Calculated properties

Task: estimate the PBEsol result for Cl$_{2}$FeH$_{4}$O$_{2}$ in C2/m.
Answer: bulk elastic modulus 24 GPa

Q: What does PET-OMAD-S (machine-learned potential) give for cubic perovskite I$_{3}$PbRb?
A: The bulk elastic modulus is 17 GPa.

Task: estimate the PBE result for rock-salt CZr in Fm-3m.
Answer: bulk elastic modulus 223 GPa
Experiment gives it a bulk modulus of 227.9 GPa (NaCl type).

Q: What does PBE give for half-Heusler GeHfPt in F-43m?
A: The bulk elastic modulus is 151 GPa.

Task: estimate the SevenNet-l3i5 (machine-learned potential) result for InP in R-3m.
Answer: bulk elastic modulus 42 GPa
In the lab, InP (F-43m) shows a bulk modulus of 72.7 GPa.

Task: estimate the MACE-MPA-0 (machine-learned potential) result for Ba3TaSn2O9 in P4/mmm.
Answer: bulk elastic modulus 110 GPa

Q: What does optB88-vdW give for fcc Co?
A: The bulk elastic modulus is 217 GPa.
Experiment gives it a bulk modulus of 187 GPa (fcc).

Q: What does LDA give for BaO$_{6}$SSn in F-43m?
A: The bulk elastic modulus is 152 GPa.

Task: estimate the optB86b-vdW result for 2H-Te$_{2}$W in P6$_{3}$/mmc.
Answer: bulk elastic modulus 41 GPa

Task: estimate the rVV10 result for ordered W$_{0.5}$Mo$_{0.5}$STe in P-6m2.
Answer: bulk elastic modulus 50 GPa

Q: What does PET-OMAD-S (machine-learned potential) give for HgTe$_{4}$Tl$_{2}$ in I-4?
A: The bulk elastic modulus is 25 GPa.

Q: What does PET-OMat-S (machine-learned potential) give for CGe$_{4}$ in C2/m?
A: The bulk elastic modulus is 81 GPa.

Task: estimate the PET-OMAD-S+D3(BJ) (machine-learned potential) result for AlGa$_{2}$Sb$_{3}$ in I-4m2.
Answer: bulk elastic modulus 54 GPa

Task: estimate the MACE-MPA-0 (machine-learned potential) result for Co$_{3}$Ni$_{4}$Sn$_{4}$ in P3m1.
Answer: bulk elastic modulus 144 GPa

Q: What does GFN1-xTB (tight binding) give for ordered Si$_{0.5}$Sn$_{0.5}$ in P6$_{3}$mc?
A: The bulk elastic modulus is 63 GPa.

Q: What does LDA give for BV in Fm-3m?
A: The bulk elastic modulus is 261 GPa.